| Formula | Space group | Method | Remark | Energy of the first absorption maximum at the oxygen K edge in the full-core-hole (FCH) approximation [eV] | First inflection point of the O K-edge with a full core hole [eV] | Energy of the strongest O K-edge peak (full core hole) [eV] |
|---|---|---|---|---|---|---|
| Ba2Ti2Fe2As4O | I4/mmm | r2SCAN, with a whole hole | may be 1 to 2 eV off in a magnet with no gap | 531.7 | 531.1 | 531.7 |